{"formula": "interfacial Bi at coincident Cu(111)/Ti(0001)", "case": "1 solute per 0.66 nm², 4:3 surface unit cell match, twist angle 30°, Ti strain -0.6% and -0.6%", "xc": "RPBE", "remark": "not checked against measurements; an idealized interface, with no sites tried inside the Ti", "segregation energy at the preferred site with respect to the substitutional position in bulk Cu (negative = exothermic) [eV]": -0.42}
{"formula": "WSi₂", "sg": "No. 139", "case": "Si–vacancy pair on the W sublattice", "xc": "RPBE + transition-state theory with r2SCAN vibrations", "remark": "the same calculation in r2SCAN missed its lab check on diffusion in compounds; a lower path may exist", "log10 of the basal-plane defect diffusion coefficient in cm²/s at 300 °C": -39.5}
{"formula": "(011) twin boundary in monoclinic HfO₂ with Al substituted on a Hf site", "case": "substituting on the most open Hf site, charge -1, one solute atom per 1.13 nm²", "xc": "r2SCAN", "remark": "not checked against measurements; no finite-size charge correction; the two grains differ in potential", "bulk-to-segregation-site energy difference for the solute, substitutional in bulk HfO₂ as reference (negative = exothermic segregation) [eV]": -1.46}
{"formula": "uncovered (111) face of rhodium", "case": "C atom (in C2H5; bonded to 3 H and C; one of 2 alike) of the adsorbed product of the step ZnEt* → Zn* + Et* (earlier: ZnEt2 dissociates at its bond to Et), surface coverage 1.01 nm⁻²", "xc": "PBEsol ΔSCF on r2SCAN+rVV10 geometries", "remark": "not checked against measurements; the product may have lower forms", "ΔBE (C 1s, adsorbate-free surface WF added) vs. C bonded to 3 H and C in DEZn gas [eV]": -1.31}
{"formula": "BH2 adsorbed on Ir(211) precovered with 12.8 F per nm²", "case": "1.09 nm² cell", "xc": "rev-vdW-DF2", "remark": "a bond is so stretched that an adsorbate may be little more than its pieces; the layer rearranges into a higher form than its reference, and a lower one may exist", "d_min(B–Ir), adsorbate B to surface Ir [Å]": 2.11, "d_min(H–Ir), adsorbate H to surface Ir [Å]": 1.66, "B–H bond length in the adsorbate [Å]": 1.20}
{"formula": "NH₂-terminated α-cristobalite SiO₂(101) at 4.9 NH₂ nm⁻²", "case": "etch step (*O)Si(OH)3 + H2O(g) → *OH + Si(OH)4(g) (H2O breaking the last Si-O back bond; once the site has reacted with 2 H2O), supercell cross-section 1.63 nm²", "xc": "r2SCAN+rVV10", "remark": "the surface is metastable, as it has a lower form", "position of the slab's highest occupied electronic level after the step and loss of any gaseous product (vacuum level set to zero) [eV]": -5.82, "E_LUMO of the reacted slab (E_vac = 0, any gas product removed) [eV]": -0.59, "Δμ per cell along the outward normal (final minus initial surface, any gaseous product removed) [e Å]": -0.12}
{"formula": "aqueous Si–N bond cleavage in Si(NH₂)(OH)₂-NHSiH₃ (Si3N4 cluster model) by H2O with the assistance of H₃PO₄", "case": "explicit solvation by 3 further H2O, 1 mol dm⁻³ etchant, by an associative mechanism", "xc": "PBE0-D3(BJ)/SMD//B3LYP-D4", "remark": "this method missed its lab check; the change with temperature is unreliable; another of the molecules may react from a side branch more easily; ωB97M-V's Si-N barriers are far below those from measured etch rates", "log₁₀(k_TST/s⁻¹) per bond (80 °C, [etchant] = 1 M)": 7.0, "log₁₀(k_TST/s⁻¹) per bond (160 °C, [etchant] = 1 M)": 7.8}
{"formula": "Fe cluster with 6 atoms on a free-standing MoS₂ single layer containing V_S at one in 16 top S sites", "case": "lowest total energy among the structures sampled, no cluster-surface reaction", "xc": "rev-vdW-DF2", "remark": "the same calculation in r2SCAN+rVV10 missed its lab check; each separated part has a vacancy of its own; rests on an intact structure that is metastable against reacting with the surface", "fragmentation energy into adsorbed clusters of 4 and 2 atoms [eV]": 0.22, "fragmentation energy into adsorbed clusters of 3 and 3 atoms [eV]": 0.26}
{"formula": "the transition state of the gas-phase protolysis Ir(EtCp)(CO)2 + HI → IrI(CO)2 + EtCpH", "case": "singlet path; EtCpH: 1-ethylcyclopentadiene", "xc": "ωB97X-D3(BJ)", "absolute frequency of the imaginary mode [1/cm]": 976, "sum of Hirshfeld charges on the atoms of the first reactant [e]": 0.45}
{"formula": "Si", "case": "In_Si-Feᵢ pair, minimum-energy configuration at every charge state", "xc": "r2SCAN", "lowest principal elastic dipole moment at charge 0 (positive sign: defect expands the lattice) [eV]": 6.4, "P2 (q = 0), elastic dipole tensor eigenvalue with P1 ≤ P2 ≤ P3 (positive for expansion) [eV]": 9.8, "highest principal component of the elastic dipole tensor, P_max (charge state 0, positive for expansion of the host) [eV]": 10.1}
{"formula": "Mo₂C", "sg": "No. 60", "case": "Au_Mo, chemical potentials bounded by the elemental phases or spontaneous vacancy formation, competing compounds not considered", "xc": "r2SCAN", "remark": "not checked against measurements", "heat of solution of bulk gold at the Mo-rich limit [eV]": 2.91, "heat of solution of bulk gold at the C-rich limit [eV]": 2.65}
{"formula": "β-Si3N4(0001) with 6.0 NH2 and 6.0 NH per nm²", "case": "band of the Ru-C stretch of CH bonded to two C and Ru (mixed with the skeletal bend at CH bonded to two C and Ru; one mode per cell) at the reacting site after the step Ru(chd)(CO)3 → Ru(chd)(CO)2* + CO (chd = 1,3-cyclohexadiene), 1.5 nm² cell", "xc": "r2SCAN+rVV10", "remark": "the product may have lower forms", "average interatomic distance in the bonds that stretch [Å]": 2.158, "Cartesian force constant of the bonded pair projected onto the bond axis [eV/Å²]": 8.3, "fraction of the band's vibrational character from the assigned motion [%]": 52}